Task: estimate the mBJ result for Na4SeO5 in I4, #79 (on the lattice of Na4TeO5).
Answer: effective mass of electrons 1.13 m_e

Task: estimate the LDA result for InGa7Se7S in P3m1, #156.
Answer: effective mass of electrons 0.11 m_e